DFT results

compound, symmetry, case, method, remark, surface energy γ [J m-2]
NiPTa, Pnma, "(010) face, 7.1 Å thick film", LDA, doubtful: it includes the strain energy of another functional's geometry, 2.61
Cr₃N, P6₃22, "(11-20) face, 6.9 Å thick film", PET-OMat-S (machine-learned potential), -, 2.71
Ge₂Pd₂Sr, I4/mmm, "(100) face, 8.7 Å thick film", r²SCAN, -, 0.99
Rb2NbCl6, Fm-3m, "(111) surface, 11.5 Å film", PET-OMAD-S (machine-learned potential), -, 0.06